Simulation summary

tetragonal ordered ZnSn₀.₅Si₀.₅As₂ (I-4, tetragonal) was studied in HSE06 + spin-orbit coupling, where its undoped Seebeck coefficient (a, 900 K) equals -423 μV/K and its undoped Seebeck coefficient (c, 900 K) equals -280 μV/K.

orthorhombic strontium palladium oxide (Sr₂PdO₃) (Immm, orthorhombic) was studied in r²SCAN + spin-orbit coupling (remark: The undoped crystal's own electrons and holes change the coefficient by 10 μV/K or more up to 10¹⁹ per cm³ at 600 K and up to 10²⁰ at 900 K, and the second set's often at heavier doping and lower temperature too. Those values, of which some even have their sign reversed, hang on the gap, and on giving electrons and holes the same relaxation time. r2SCAN usually makes a gap too narrow. HSE06 gives these bands a gap of 2.03 eV), where its undoped Seebeck coefficient (a, 300 K) equals -175 μV/K, its undoped Seebeck coefficient (a, 600 K) equals -214 μV/K, its undoped Seebeck coefficient (a, 900 K) equals -175 μV/K, its undoped Seebeck coefficient (b, 300 K) equals -598 μV/K, its undoped Seebeck coefficient (b, 600 K) equals -323 μV/K and its undoped Seebeck coefficient (b, 900 K) equals -232 μV/K.

Within r²SCAN + spin-orbit coupling, HgCd2Te2Se (Cmc21) (remark: The undoped crystal's own electrons and holes change the coefficient by 10 μV/K or more up to 10¹⁸ per cm³ at 600 K and up to 10¹⁹ at 900 K, and the second set's often at heavier doping and lower temperature too. Those values, of which some even have their sign reversed, hang on the gap, and on giving electrons and holes the same relaxation time. r2SCAN usually makes a gap too narrow. HSE06 gives these bands a gap of 0.78 eV) is found to have a undoped Seebeck coefficient (a, 300 K) of -618 μV/K, a undoped Seebeck coefficient (a, 600 K) of -306 μV/K, a undoped Seebeck coefficient (a, 900 K) of -205 μV/K, a undoped Seebeck coefficient (b, 300 K) of -568 μV/K, a undoped Seebeck coefficient (b, 600 K) of -296 μV/K and a undoped Seebeck coefficient (b, 900 K) of -201 μV/K.

hexagonal silver copper gallium oxide (AgCuGa₂O₄) (P-6m2, hexagonal) was studied in HSE06 + spin-orbit coupling, where its undoped Seebeck coefficient (a, 900 K) equals -353 μV/K and its undoped Seebeck coefficient (c, 900 K) equals -959 μV/K.